Calculated properties

r2SCAN+rVV10 predicts that Sn3Sb4 (R-3m) has an imaginary part of the interband dielectric function at 0.5 eV of 140, an imaginary part of the interband dielectric function at 0.75 eV of 181, an imaginary part of the interband dielectric function at 1 eV of 170, an imaginary part of the interband dielectric function at 1.25 eV of 78, an imaginary part of the interband dielectric function at 1.5 eV of 46 and an imaginary part of the interband dielectric function at 2 eV of 22.

r2SCAN meta-GGA gives ZrIrPdZn (F-43m, no. 216) an imaginary part of the interband dielectric function at 3 eV of 14 and an imaginary part of the interband dielectric function at 5 eV of 15.

r2SCAN meta-GGA gives MgCu4In (F-43m, no. 216) an imaginary part of the interband dielectric function at 3 eV of 9.7 and an imaginary part of the interband dielectric function at 5 eV of 4.5.

r2SCAN+rVV10 predicts that HgAs2 (C2/m, no. 12) has an imaginary part of the interband dielectric function at 3 eV of 18 and an imaginary part of the interband dielectric function at 5 eV of 9.4.